First-principles data

With r²SCAN+rVV10, we obtain for BaP₂S₆ (space group C2/c) (remark: elastically unstable) an elastic modulus c11 of 49.2 GPa, an elastic modulus c12 of 15.3 GPa, an elastic modulus c13 of 8.4 GPa, an elastic modulus c22 of 44.1 GPa, an elastic modulus c23 of 21.4 GPa and an elastic modulus c33 of 65.1 GPa.
Calculations on ZnBeS₂ (space group Pmn2₁) with r²SCAN with spin–orbit coupling yield a valence-band spin-splitting energy of 0.00 meV and a conduction-band spin splitting of 0.00 meV.
Calculations on tetragonal YOCl (space group P4/nmm) with r2SCAN yield an electron density-of-states effective mass of 0.56 mₑ, a CB effective density of states at 300 K of 1e+19 cm⁻³, an energy separation to the next conduction band of 0.14 eV, a hole eff. mass of 1.7 mₑ, a valence-band density-of-states effective mass of 4.3 mₑ and a NV (300 K) of 2.2e+20 cm⁻³.
With r2SCAN, we obtain for ZnAl (space group R3̄m) a mean Zn Bader volume of 16.6 Å³ and a mean Al Bader volume of 14.0 Å³.
With r2SCAN, we obtain for alpha-YDS a number of 4d electrons per yttrium atom in filled states of 1.1, a band center ε_4d − E_VBM of occupied Y states of -3.13 eV, a number of 3p electrons per silicon atom in filled states of 0.9, a band center ε_3p − E_VBM of occupied Si states of -4.30 eV, a number of 2p electrons per oxygen atom in filled states of 5.1 and a band center ε_2p − E_VBM of occupied O states of -2.66 eV.
With HSE06, we obtain for C₂₈H₄₀NiO₂P₂ (space group P1̄) a theoretical smallest direct gap of 3.77 eV and a theoretical E_gap with SO coupling of 3.74 eV.
Calculations on ScTaNb₂C₄ (space group P2/m) with r2SCAN yield a CIELAB lightness L* of 66, a CIELAB red-green coordinate a* of -1, a colour coordinate b* of -7 and a chroma in the CIE L*a*b* colour space of 7.
Calculations on Hf2Fe3Ir (space group R-3m) with r2SCAN yield a CIELAB lightness L* of 81, a CIELAB red-green coordinate a* of 3, a colour coordinate b* of 4 and a chroma in the CIE L*a*b* colour space of 5.